First-principles data

H at an interstitial site in amorphous In-Si oxide (In:Si = 14:1 at. ratio); DD-PBE0 (remark: a learned potential made the glass; not checked against measurements; some of its traps are shallow in r2SCAN, and may ionise in a larger cell); standard deviation across samples of the thermodynamic (+1/-1) transition level, each charge state at its most stable site 0.14 eV
H at an interstitial site in amorphous In-Ti oxide (In:Ti = 5:1 at. ratio); HISS (remark: a learned potential made the glass; not checked against measurements; single trapped electrons weren't searched, and may be lower in hybrids); sample-to-sample spread (1σ) in the +1/-1 transition level, with each charge at its most stable site and only the hydride form at charge -1 0.17 eV; standard deviation across samples of the thermodynamic (+1/-1) transition level, each charge state at its most stable site 0.06 eV
H interstitial in amorphous In-Sn-Zn-O (In:Sn:Zn = 1:1:1); DD-PBE0 (remark: a learned potential made the glass; not checked against measurements); sample-to-sample spread (1σ) in the +1/-1 transition level, with each charge at its most stable site and only the hydride form at charge -1 0.14 eV